Computed values

## Cs adatom on suspended graphene with a double vacancy in which 4 of the edge carbons are substituted by O
r2SCAN+rVV10 results
remark: this method missed its lab check
binding energy (at its deepest site, against the free atom, positive if bound): 2.12 eV
energy relative to the free atom (at the transition state for passing through): 4.04 eV
energy relative to bulk Cs (at its deepest site): -1.34 eV
energy relative to bulk Cs (at the transition state for passing through): 4.82 eV
energy relative to an adatom on the pristine sheet (at its deepest site): -0.38 eV
energy relative to an adatom on the pristine sheet (at the transition state for passing through): 5.79 eV

## single Pt atom on free-standing monolayer 1H-TaS2 with one S of the top layer substituted by O
rev-vdW-DF2 results
remark: the same calculation in r2SCAN+rVV10 missed its lab check
binding energy (at its deepest site, against the free atom, positive if bound): 4.63 eV
energy relative to the free atom (at the transition state for passing through): -2.13 eV
energy relative to bulk Pt (at its deepest site): 1.28 eV
energy relative to bulk Pt (at the transition state for passing through): 3.77 eV
energy relative to an adatom on the pristine sheet (at its deepest site): -0.59 eV
energy relative to an adatom on the pristine sheet (at the transition state for passing through): 1.91 eV

## copper in Fm-3m, No. 225, Mg-Cl complex formed by replacing two Cu atoms with one Mg and one Cl, 108-site supercell, 2.51 Å apart, on lattice sites 2.53 Å apart, sharing 4 host neighbours
PBEsol on rescaled r2SCAN geometries results
remark: the same calculation in r2SCAN missed its lab check on indium's pairs in Cu and Ag
binding energy (positive if they attract): 0.216 eV

## one Zr atom on free-standing monolayer 1H-MoS2 with one Mo vacancy
HSE06+rVV10 on r2SCAN+rVV10 geometries results
remark: the same calculation in r2SCAN+rVV10 missed its lab check
binding energy (at its deepest site, against the free atom, positive if bound): 15.06 eV
energy relative to an adatom on the pristine sheet (at its deepest site): -11.93 eV